Calculated properties

r²SCAN-D4//ωB97X-D3(BJ) gives the formation of the CF$_2$BrCF$_2$⁺/F⁻ ion pair in electron collisions with free C$_2$F$_5$Br molecules (parent molecule: bromopentafluoroethane) (remark: not checked against measurements) a thermochemical reaction threshold ΔE(0 K) of 10.56 eV.